Computed values

IrSi (Pnma, #62), solute Be atoms, rich limits set by the pure elements or spontaneous vacancies, ignoring other compounds by optB86b-vdW on r²SCAN geometries (remark: not checked against measurements) -> equilibrium interstitial diffusion activation energy Q in the Ir-rich limit, measured from its lowest-energy site 1.61 eV, equilibrium interstitial diffusion activation energy Q in the Si-rich limit, measured from its lowest-energy site 1.86 eV
β-Ga2O3 (C2/m), Al on Ga's site next to a vacancy of O, on the O site with 3 Ga neighbours at a mean 1.91 Å and the Ga site with 6 O neighbours at a mean 2.00 Å, net spin 0 μB at charge +2 and 1 μB at charge +1, in a metastable form at charge +2 by DD-r²SCAN + one-dimensional multiphonon theory with HSE06 coupling (remark: one charge is never the lowest (negative U); the pair isn't bound at some charges; one vibration describes it poorly; from an extrapolated curve; other routes probably dominate; near or past the s-wave limit, so it only shows fast capture; such values missed their lab check badly, and real capture can be far faster) -> direct multiphonon electron capture cross-section at 300 K, charge state +2 1.2e-12 cm²
a single Cr adatom at a B step (with a triangular microfacet) of Rh(111) by transition-state theory on r²SCAN+rVV10 with PBEsol's prefactor (remark: this method missed its lab check on barriers; the slab's magnetism may be an artefact) -> k_terrace per path for hopping (T = 25 °C) 2.8e+10 s⁻¹, k_terrace per path for hopping (T = 100 °C) 7e+10 s⁻¹
CdTe (F-43m) with Br on 3.12% of the Te sites (4.5×10²⁰ cm⁻³), periodic array of neutral dopants, at the undoped r2SCAN+rVV10 lattice, no spin-orbit coupling by r2SCAN (remark: not checked against measurements; the sampled k-points may miss some valleys) -> EF relative to the CB edge (undoped host, equal number of excess electrons, jellium countercharge) 1.006 eV
ferroelectric orthorhombic HfO2, pair made of nitrogen at the oxygen position and silicon at the hafnium position (NO–SiHf), charge +1, at a 3-fold site of O, C1 symmetry, local vibrational mode: the highest of 3, shared by the defect's N and Si by HSE06 at r²SCAN's lattice (remark: its lab check passed, but had no case like this) -> wave number within the harmonic approximation 933 cm^-1
H at the Σ11 (113)[1-10] symmetric tilt grain boundary in fcc Au, one solute atom per 0.71 nm² by r2SCAN (remark: only its sign was checked against measurements) -> Δ(2γ_int) per solute atom in the Rice-Wang model, solute in the as-cleaved position (negative = embrittling) -0.50 eV, ΔW_sep per unit area, no solute redistribution after cleavage -0.11 J m⁻²
anatase-type TiO2 with Ti-site co-doping by 1 La and 1 Sb per 16 formula units, lowest arrangement found, stress-free, space group Pm, the ideal anatase cell's axes a ≤ b by LDA (remark: not checked against measurements; functionals give different space groups; includes local shifts around the defects) -> mean Ti polar displacement along the a axis 0.022 Å, polar displacement parallel to b averaged over titanium sites 0.000 Å, mean polar displacement Δ_Ti along c 0.038 Å
F-modified H-Si(110) (originally one H on each top Si, 7.2 F/nm² in place of H), recoil ejection of SiF from the surface, kick along the outward normal to the group SiF as a whole, which has 3 Si-Si bonds to the surface and whose Si lies 1.33 Å below the highest atom, 1.25 nm² cell at 0 K by r2SCAN (remark: this method missed its lab check on differences between elements' cohesive energies) -> unrelaxed removal energy of neutral SiF (all atoms fixed) 6.47 eV
hydrogen interstitial defect in amorphous In-Sn-Zn oxide of metal composition In:Sn:Zn = 1:1:1, 150-atom sample no. 3 by HISS + transition-state theory with r²SCAN prefactors (remark: a learned potential made the glass; the activation energy is too high, to judge by measurements on In-Ga-Zn oxides) -> log10 D (cm²/s) at 100 °C, q = +1 -17.7, log10 D (cm²/s) at 200 °C, q = +1 -14.7, log10 D (cm²/s) at 300 °C, q = +1 -12.6, log10 D (cm²/s) at 400 °C, q = +1 -11.2
reaction Al(CH3CH(CH2)CH3)(EtCp)* → Al(CH3CH(CH2)CH3)* + (EtCp)* on Al-terminated NiAl(100) by harmonic transition-state theory on optB88-vdW//rev-vdW-DF2 (remark: the same calculation in rev-vdW-DF2 missed its lab check on barriers; an adsorbate's ring lies on the surface, and has nearly left its metal; no saddle, as the path falls straight to the products) -> log10(kf/s⁻¹) at 200 °C 10.2, log10(kf/s⁻¹) at 300 °C 10.7, log10(kf/s⁻¹) at 400 °C 11.1
bare amorphous Al2O3, C atom (in C2H5S; bonded to 2 H, C and S) of reacted EtSH (split into C2H5S (on Al) and H (on O)), coverage 0.90 per nm² by PBEsol ΔSCF on r²SCAN+rVV10 geometries (remark: its lab check passed, but had no case like this; one small patch, and a learned potential made the glass; other products may be lower) -> EB(C 1s) (adsorbate-free surface E_vac = 0, calibrated to one experimental line) 290.34 eV
H at an interstitial site in amorphous In-Sn oxide (In:Sn = 9:1 at. ratio), charge -1, with H bonded to In at 1.87 Å, and 2.63 Å from the nearest O by r2SCAN (remark: a learned potential made the glass; this method's wavenumbers just missed their lab check) -> highest harmonic wavenumber of H 1250 cm^-1, q_Bader(H) -0.46 e
Mg3CdTe4 (P-43m, #215), phosphorus at the tellurium position (PTe), an ordered alloy by HSE06 -> d_min(P–Mg), q = +1 2.48 Å, P dopant offset from the lattice site at q = +1 0.99 Å
product complex of the vapor-phase ligand redistribution Hf(CH3)I3 + Al(CH3)3 → Hf(CH3)2I2 + Al(CH3)2I, singlet by PBE0-D3(BJ)//ωB97X-D3(BJ) (remark: not checked against measurements) -> ΔH_298 with respect to the isolated reactants -62.0 kJ mol⁻¹
HfZrO4 (Pc, #7), pair made of fluorine at the oxygen position and yttrium at the zirconium position (FO–YZr), polar orthorhombic phase, Hf and Zr in alternate (001) planes, charge -1, spin 1/2, on the O site with 1 Hf and 2 Zr at a mean 2.11 Å, about C1 symmetry, nucleus: Zr with 7 O at 2.07 to 2.22 Å, 3.33 Å from the atom with the most spin by r²SCAN on HSE06 geometries (remark: this charge is never the stable one) -> Voronoi spin population of the atom 0.107 electrons
hexagonal La2O3, pair made of fluorine at the oxygen position and hafnium at the lanthanum position (FO–HfLa), in its lowest form at each charge by DD-r²SCAN (remark: the supercell may bias an open shell's anisotropy; unreliable, as a carrier is only weakly bound; not checked against measurements) -> lowest of the three principal elastic dipole components, charge +1, Fermi level pinned to the VBM (positive = lattice dilation) -6.6 eV, second-largest principal value of the elastic dipole tensor Pij at q = +1 with the Fermi level at the valence band edge (positive sign for expansion) -1.2 eV, highest principal component of the elastic dipole tensor, P_max (charge state +1, Fermi level at the valence band maximum, positive for expansion of the host) -0.3 eV
α-cristobalite SiO2(101) with 4.9 single silanols per nm², band of the O-H stretch of weakly hydrogen-bonded OH bonded to Si (the lower in wavenumber of 2 such; one mode per cell) at the reacting site before the step O-HfBr3* + NH3 → O-HfBr2(NH2)* + HBr (earlier: HfBr4 binds at O-H and loses Br as HBr), 1.6 nm² cell by HSE06-D3(BJ) (remark: such values missed their lab check in r2SCAN+rVV10) -> wave number (harmonic) 3690 cm^-1
amorphous In-Ga-Zn oxide (In:Ga:Zn = 5:1:6), O atom (neighbours Zn at 1.93 Å (which has 4 O), Zn at 1.94 Å (4 O), Ga at 2.02 Å (5 O), In at 2.25 Å (6 O)), defect-free, quenched sample 6, 1 eV broadening, energy scale calibrated to ZnO's measured peak by r²SCAN with a full core hole (remark: such values missed their lab check; a learned potential made the glass) -> E_onset (O K-edge, σ = 0.25 Mb) 532.27 eV, center of mass of the O K-edge XAS spectrum between 528 and 548 eV 538.58 eV, photon energy of the 1st of 2 absorption maxima at the oxygen K edge 534.9 eV, E_peak (O K-edge XAS, 2nd of 2 peaks) 537.6 eV
amorphous In-Ga oxide (In:Ga = 1:2), O atom (bonded to 2 In and 2 Ga; 3.70 Å from the defect) at interstitial H (charge -1; as a hydroxyl; nearest metals Ga at 2.4 Å, Ga at 2.5 Å, Ga at 2.6 Å, Ga at 2.6 Å and In at 2.8 Å) by r2SCAN (remark: such values missed their lab check; a learned potential made the glass; metals trap two of the electrons, and in HSE06 such forms are almost never as stable as charge +1; includes a lasting rearrangement of the glass) -> ¹⁷O quadrupolar coupling constant C_Q -2.74 MHz, asymmetry parameter of the nuclear quadrupole interaction 0.52
SiO2/Al0.25Ga0.75N system (polar Al0.25Ga0.75N orientations), Al atom (bonded to 1 F at 1.67 Å and 3 N at 1.86 to 1.89 Å; bonded to the added F; 0.9 Å into the Al0.25Ga0.75N from the interface at the metal face (0001) of Al0.25Ga0.75N) at a Ga dangling bond (backed by three N) with added F (charge 0; at the interface at the metal face (0001) of Al0.25Ga0.75N) in a stack by PBEsol ΔSCF on HSE06 geometries (remark: atoms' shifts narrowly missed their lab check; one small model of the interface; the passivant doesn't stay bonded at the defect; the defect has rebonded away from its first site; the frozen core made Al's shifts 12% off in test molecules) -> Al 2p chemical shift relative to the same atom in the absence of the defect -1.00 eV, Al 2p binding-energy shift excluding final-state screening, vs. the same atom with no defect -1.25 eV, final-state (screening) contribution to the Al 2p binding energy shift relative to the same atom in the defect-free structure 0.25 eV
rutile GeO2, pair made of nitrogen at the oxygen position and silicon at the germanium position (NO–SiGe), charge 0, spin 1/2, about C2v symmetry, nucleus: O with 3 Ge at 1.87 to 1.92 Å, 2.72 Å from the atom with the most spin, mean of 4 alike by PBEsol on HSE06 geometries -> isotropic ¹⁷O HFCC -4.52 MHz, uniaxial hyperfine constant b of the oxygen-17 nucleus (A∥ = a + 2b) -3.93 MHz, ¹⁷O CQ 7.53 MHz, Voronoi spin population of the atom 0.022 electrons
Mo(110) with no preadsorbed species, band of the antisymmetric deformation of CH3 bonded to O (2 modes per cell) at the reacting site before the step OMe* → H2C=O* + H* (earlier: OMe is adsorbed alone), 1.1 nm² cell by r²SCAN+rVV10 (remark: such values missed their lab check in r2SCAN+rVV10) -> intensity-weighted band center in the harmonic approximation 1466 cm^-1, harmonic wavenumber with deuterium substituted for hydrogen 1059 cm^-1
amorphous In-Ga oxide (In:Ga = 1:5), Ga atom (bonded to 5 O; 3.71 Å from the defect) at an O vacancy holding one H (charge +1; as H on metal; the missing O was bonded to 3 Ga; nearest metals Ga at 2.0 Å, Ga at 2.1 Å, Ga at 2.2 Å, In at 3.5 Å and In at 3.7 Å) by r2SCAN (remark: such values missed their lab check; a learned potential made the glass) -> quadrupole interaction constant C_Q of the ⁷¹Ga nucleus 13.2 MHz, asymmetry parameter of the nuclear quadrupole interaction 0.64
Mo–ring bond cleavage on Si-terminated Mo5Si3(110) (Mo(cyclo[CCHCHCHCHCH])* → Mo* + cyclo[CCHCHCHCHCH]*) by harmonic transition-state theory on r²SCAN+rVV10//rev-vdW-DF2 (remark: the same calculation in rev-vdW-DF2 missed its lab check on barriers; DFT didn't follow the whole path; the saddle is mainly another motion than the bond's breaking) -> log10(kf/s⁻¹) at 200 °C -13.2, log10(kf/s⁻¹) at 300 °C -8.5, log10(kf/s⁻¹) at 400 °C -5.2, log10 of the reverse reaction rate per site in s⁻¹ at unit coverages and 300 °C 3.9